DFT results

SrCuS2 (space group Cmcm), (001)-oriented surface, 4.5 Å slab / HSE06 (remark: doubtful: it includes the strain energy of another functional's geometry) / E_surf 0.5 J/m^2